When triclinic RbCdYBr5Cl (P1) (uniaxial strain ε = -1% along [001]) is calculated with HSE06 hybrid DFT, the calculated bandgap energy is 4.65 eV. When SnGeSSe (R3m) (+3% biaxial strain in the (0001) plane) is calculated with HSE06 hybrid DFT, the calculated bandgap energy is 0.58 eV. We ran rVV10 on LiNbO3-type TiFeO3 (remark: doubtful: the gap is so narrow that the bands may be crossed or inverted) and found that its calculated bandgap energy is 0.10 eV. We ran HSE06 hybrid DFT on orthorhombic Mg6CuAl (Amm2) and found that its calculated bandgap energy is 0.00 eV.